Crystal, Symmetry, Case, Method, Remark, Result
α-Al2O3, R-3c, "Al vacancy defect complexed with H in an interstitial position (Vac_Al–H_i), charge -2", r2SCAN, "such values missed their lab check, which had only other elements", Al 2p binding energy shift relative to defect-free bulk in the initial-state approximation (single atom 2.5 Å from the defect centre) -0.74 eV; Al 2p binding energy shift relative to defect-free bulk in the initial-state approximation (single atom 2.7 Å from the defect centre) -1.15 eV; Al 2p binding energy shift relative to defect-free bulk in the initial-state approximation (single atom 2.8 Å from the defect centre) -0.51 eV; Al 2p binding energy shift relative to defect-free bulk in the initial-state approximation (single atom 2.9 Å from the defect centre) -1.46 eV; Al 2p binding energy shift relative to defect-free bulk in the initial-state approximation (single atom 3.0 Å from the defect centre) -1.18 eV; Al 2p binding energy shift relative to defect-free bulk in the initial-state approximation (single atom 3.1 Å from the defect centre) -0.47 eV
YCp3 adsorbed on bare Cu(111), -, "coverage 1.14 per nm², intact", rev-vdW-DF2, the same calculation in r2SCAN+rVV10 missed its lab check, "energy of adsorption, negative when adsorption is favorable -0.82 eV"
gas-phase ligand exchange MoH2Cp2 + SiH3N(CH3)2 → MoH(N(CH3)2)Cp2 + SiH4, -, -, PW6B95-D3(BJ)//ωB97X-D3(BJ), "not checked against measurements; part of the path wasn't followed, so the barrier may be higher", enthalpy of the singlet transition state relative to the separated reactants at 298 K 216.5 kJ mol⁻¹
underdense amorphous InGaZnO4 of density 5.53 g/cm³, -, "O atom (bonded to 1 In, 1 Ga and 2 Zn; 3.07 Å from the defect) at an O vacancy holding one H (charge -1; as H on metal; the missing O was bonded to 2 In, 1 Ga and 1 Zn; nearest metals Zn at 1.9 Å, Ga at 2.0 Å, In at 2.6 Å, In at 2.8 Å and Ga at 3.2 Å)", HSE06 on r2SCAN geometries, "such values missed their lab check; a learned potential made the glass; metals trap two of the electrons, and in HSE06 such forms are almost never as stable as charge +1", ¹⁷O quadrupole coupling constant (C_Q) -1.39 MHz
gaseous Nb(O)H3, -, -, PBE0-D3(BJ), -, dipole moment μ 2.35 D; HOMO energy level -9.15 eV; calculated HOMO-LUMO energy gap 6.35 eV; zero-point energy (ZPE) 58.2 kJ mol⁻¹; standard molar entropy at 298 K 256 J/(mol K); harmonic frequency of the strongest IR band 1806 cm^-1
"Pca2₁ ZrO2 with 6.25% La on cation sites, compensated by vacancies on 1.56% of O sites", -, "(111) film at 0% biaxial strain, one quasi-random Zr30La2O63 cell, single domain, axis 1 the long one and 3 along the polarization as counted from fluorite", r2SCAN+rVV10, -, clamped-ion e33 0.61 C m⁻²; ionic contribution to the piezoelectric coefficient e33 -2.24 C m⁻²; clamped-ion C33 408 GPa
amorphous InGaZnO_x (In/Ga/Zn molar ratio 1/3/2), -, "O atom (bonded to 1 In and 2 Ga; 3.95 Å from the defect) at an O vacancy (charge +2; the missing O was bonded to 2 In and 1 Ga; nearest metals Ga at 2.0 Å, Ga at 2.4 Å, In at 2.4 Å, In at 3.0 Å and Ga at 3.0 Å)", r2SCAN, such values missed their lab check; a learned potential made the glass; includes a lasting rearrangement of the glass, ¹⁷O quadrupole coupling constant (C_Q) 4.73 MHz; asymmetry ηQ of the quadrupole coupling tensor 0.36
the aqueous cleavage of the Ge-H bond of GeF3-H by F⁻, -, "3 further explicit waters, etchant at 1 mol/L, a second alternative to the lowest path found, associative path", r2SCAN-D4/SMD//B3LYP-D4, "this method missed its lab check; rough, as a constrained structure stands in for a saddle; ωB97M-V's barriers for Ge and SiGe are far above those from measured etch rates", Δ‡G at 25 °C (greatest increase from the reactants or any preceding local minimum) 73.9 kJ mol⁻¹
W2C, P-31m, "Al diffusing by the vacancy mechanism, on W's site, paired with a vacancy of W, rich limits set by the pure elements or spontaneous vacancies, ignoring other compounds", PBEsol on r2SCAN geometries, the same calculation in r2SCAN missed its lab check; diffusion in real samples may be far faster, Q with thermal equilibrium vacancies (W-rich limit) 4.56 eV; Q with thermal equilibrium vacancies (C-rich limit) 4.45 eV
tetragonal SnO2 (P42/mnm) with 4.17% of the Sn atoms replaced by P (1.1×10²¹ cm⁻³), -, "periodic array of neutral dopants, at the undoped r2SCAN lattice, no spin-orbit coupling", HSE06 on r2SCAN geometries, this method missed its lab check, "free-carrier optical mass for light polarised along c (rigid-band host, equal electron concentration) 0.338 m0; rigid-band optical mass m*_opt perpendicular to c of the undoped crystal at matched electron density 0.416 m0"
amorphous InGaZnO_x (In/Ga/Zn molar ratio 3/1/1), -, "O atom (bonded to 2 In and 1 Ga; 3.70 Å from the defect) at interstitial H (charge -1; as a hydroxyl; nearest metals In at 2.7 Å, In at 2.7 Å, In at 2.9 Å, In at 3.0 Å and Ga at 3.0 Å)", r2SCAN, "such values missed their lab check; a learned potential made the glass; metals trap two of the electrons, and in HSE06 such forms are almost never as stable as charge +1", ¹⁷O quadrupole coupling constant (C_Q) 5.40 MHz; asymmetry ηQ of the quadrupole coupling tensor 0.69
"Ti(OMe)4 adsorbed on bare cubic TaN(100), distorted", -, "coverage 0.65 per nm², intact", r2SCAN+rVV10, "the thin slab distorts; the surface is metastable, as it has a lower form", "shortest interfacial O-Ta bond, adsorbate O to substrate Ta 2.10 Å; shortest interfacial Ti-N bond, adsorbate Ti to substrate N 1.97 Å; largest change in d(Ti–O) from the free to the adsorbed molecule 0.261 Å; largest change in d(C–O) from the free to the adsorbed molecule 0.017 Å"
"methylated a-SiO2 representing SiOCH, with surface densities of 2.8 nm⁻² for Si-CH3 and 1.4 nm⁻² for OH", -, "reaction O-H* + Ru(tmm)(CO)3 → O-Ru(CO)3(tmm·H)* (Ru(tmm)(CO)3 = tricarbonyl(trimethylenemethane)ruthenium) at a full inhibitor layer of butyltrihydroxysilane (bound by Si(nBu)(OH)3 → SiC4H11O3* + H*; 2.8 per nm²), less one molecule per cell,, 1.45 nm² cell, gas at 10 Pa", transition-state theory on rev-vdW-DF2//r2SCAN+rVV10, "not checked against measurements; a higher saddle may lie on the way; a surface atom is drawn up, over an unknown barrier; an unconfirmed saddle; one patch of a glass that a learned potential made; the slab may have a lower form; with estimated vibrations", "Arrhenius activation energy at 250 °C, relative to the adsorbed state 1.73 eV; base-10 logarithm of the unimolecular rate constant from the adsorbed state in s⁻¹ at 250 °C -3.6; log10 of the reverse rate constant in s⁻¹ at 250 °C 1.8; log10(r_fwd / s⁻¹) per site at 250 °C, reverse reaction neglected -11.6"
"CH3CCH/C49-TiSi2(021) (Si-terminated, a < c < b)", -, -, rev-vdW-DF2, -, nearest-neighbour C_ads–Si_surf distance 1.87 Å; nearest-neighbour C_ads–Ti_surf distance 2.47 Å; C–H bond distance in the adsorbate 1.10 Å; d_max(C-C) within the adsorbate 1.51 Å
amorphous InGaZnO_x (In/Ga/Zn molar ratio 5/1/6), -, "O atom (neighbours In at 2.07 Å (which has 5 O), In at 2.07 Å (5 O), In at 2.12 Å (5 O); 2.74 Å from the defect) at an O vacancy (charge +2; the missing O was bonded to 1 In, 1 Ga and 1 Zn; nearest metals Zn at 2.4 Å, Ga at 2.7 Å, In at 2.8 Å, Zn at 3.2 Å and Zn at 3.3 Å)", LAK with a full core hole on r2SCAN geometries, such values missed their lab check; a learned potential made the glass, O K-edge absorption onset shift relative to the same atom without the defect -0.14 eV; O K-edge absorption centroid shift relative to the same atom without the defect 0.16 eV
interstitial H in amorphous In-Zn-O with an In/Zn atomic ratio of 1/2, -, "mean over sites, Fermi level at the conduction band minimum, against ½H2", HSE06, "a learned potential made the glass; not checked against measurements; some of its traps are shallow in r2SCAN, and may ionise in a larger cell", "E_form, charge state -1 0.89 eV; formation energy E_f of the -1 charge state (-1 state restricted to the hydride) 1.26 eV"